Simulation summary

r2SCAN+rVV10 run on a free-standing (101) film of 6 cation layers cut from rutile (P42/mnm) GeO2, 2×1 cell, with 2 HF taken up on each face per 46 Å² cell (remark: not checked against measurements) finished: d_1,2 (cation layers numbered from the surface, mean of both surfaces) = 2.386 Å, d_2,3 (cation layers numbered from the surface, mean of both surfaces) = 2.415 Å, d_3,4 (cation layers numbered from the surface, mean of both surfaces) = 2.403 Å
r2SCAN+rVV10 run on unsupported (100) nanosheet comprising 6 cationic layers of orthorhombic Pbcn-ZrO₂, indexed on a 5.0 × 5.6 × 5.2 Å cell, with 1 × (O replaced by NH) on each face per 29 Å² cell (remark: not checked against measurements; the Pbcn crystal isn't quite a minimum; it may have no barrier to the lower form; only metastable) finished: d_1,2 (cation layers numbered from the surface, mean of both surfaces) = 2.252 Å, d_2,3 (cation layers numbered from the surface, mean of both surfaces) = 2.593 Å, d_3,4 (cation layers numbered from the surface, mean of both surfaces) = 2.409 Å